{"formula": "diamond-cubic Ge", "sg": "Fd-3m", "case": "N–Sb complex (N_Ge–Sb_Ge), using measured cell parameters, net charge 0", "xc": "r2SCAN meta-GGA", "remark": "such values missed their lab check; one k-point can split like atoms by about 0.3 eV", "initial-state chemical shift of the Ge 2p binding energy with respect to the defect-free host, averaged over 3 atoms located 2.5 Å from the center of the defect [eV]": 0.46, "initial-state chemical shift of the Ge 2p binding energy with respect to the defect-free host, averaged over 3 atoms located 3.6 Å from the center of the defect [eV]": -0.05, "initial-state chemical shift of the Ge 2p binding energy with respect to the defect-free host, averaged over 6 atoms located 3.9 Å from the center of the defect [eV]": 0.13, "initial-state chemical shift of the Ge 2p binding energy with respect to the defect-free host, averaged over 3 atoms located 4.6 Å from the center of the defect [eV]": -0.13}